Simulation summary

We ran GGA-PBEsol on MgAuGa in P-62m (r2SCAN structure) and found that its product ρλ of resistivity and mean free path (constant mean free path, along a) is 15.3 ×10⁻¹⁶ Ω m², its product ρλ of resistivity and mean free path (constant mean free path, along c) is 12.0 ×10⁻¹⁶ Ω m² and its product ρλ of resistivity and mean free path (constant mean free path, from the conductivity's mean over directions) is 14.0 ×10⁻¹⁶ Ω m².